DFT results

Within DD-RSH-CAM, a vanadium atom occupying an Al lattice site in Al₄Sb₃As (space group P4̄3m) (ordered alloy) is found to have a nearest-neighbor V-As distance (charge state 0) of 2.53 Å, a displacement of V from the lattice site in charge state 0 of 0.09 Å, a nearest-neighbor V-As distance (charge state -1) of 2.57 Å and a displacement of V from the lattice site in charge state -1 of 0.27 Å.